Calculated properties

The (010) surface of YAu₃Ga₂ intermetallic in C2/m was studied in r2SCAN meta-GGA, where its work function Φ equals 4.3 eV.

lanthanum cobalt ruthenium germanide (La₂Co₃RuGe₄) in P4̄m2 was studied in PBEsol+DMFT at 600 K with a fixed double counting, paramagnetic, where its DMFT gap in the paramagnetic phase equals 0.0 eV, its m*/m_band (DMFT) equals 1.51, its coefficient of the T-linear electronic heat capacity per formula unit in DMFT equals 38.2 mJ/(mol K²), its instantaneous local moment from dynamical mean-field theory equals 1.464 Bohr magnetons and its long-lived local magnetic moment (DMFT) equals 0.44 Bohr magnetons.

Sr₂In₇ intermetallic in P3̄m1 was studied in r2SCAN meta-GGA, where its G equals 14 GPa and its E equals 37 GPa.

Within r2SCAN meta-GGA, strontium peroxide in I4/mmm is found to have a calculated bandgap energy of 3.5 eV.

Within r2SCAN meta-GGA, the (001) Zn₂Sn₂As₃N surface in C2 is found to have an ionisation energy of 5.0 eV.

iron gallium boride (Fe₆Ga₂B) in P6̄2m was studied in r2SCAN meta-GGA, where its cell volume per atom equals 12 Å^3/atom.

Within r2SCAN+U, the (111) columbite-type nickel metavanadate surface in Pbcn is found to have a surface energy of 0.8 J m-2.

Within r2SCAN meta-GGA, the (111) surface of SrCa(O2)2 in C2 is found to have a surface energy of 0.7 J m-2.

Within r2SCAN+U linear response, Ba₂Pb₂CuFeO₆ in Pnc2 (transition: Néel) is found to have a mean-field Néel temperature T_N from linear-response theory of 563 K, a paramagnetic Curie temperature θp from linear-response theory of -516 K, a width of the magnon spectrum calculated by linear response of 62 meV and a magnon velocity vm calculated by the linear-response method of 27.1 km s⁻¹.

Within r2SCAN meta-GGA, magnesium manganese telluride (Mg₃MnTe₄) in Pmn2₁ is found to have a bulk modulus K of 38 GPa.

YIrAl intermetallic in Pnma was studied in r2SCAN meta-GGA, where its cell volume per atom equals 19 Å^3/atom.

The (116) surface of Fe₂Pt intermetallic in I4₁/amd was studied in r2SCAN meta-GGA, where its work function Φ equals 4.9 eV.